r2SCAN with semicore states predicts that an O atom (bonded to 2 In and 2 Zn at 1.98 to 2.18 Å) in amorphous indium zinc oxide with an atomic In:Zn ratio of 1:3 (quenched sample no. 2, free of defects) (remark: such values missed their lab check; a learned potential made the glass) has a ¹⁷O quadrupole coupling C_Q (eQV_zz/h) of 3.21 MHz.

HSE06 on r2SCAN geometries gives an O atom (bonded to 1 In, 1 Ga and 1 Zn at 1.81 to 2.07 Å) in underdense amorphous InGaZnO₄ of density 5.24 g/cm³ (quenched sample no. 1, free of defects) (remark: such values missed their lab check; a learned potential made the glass) a ¹⁷O quadrupole coupling C_Q (eQV_zz/h) of 4.90 MHz.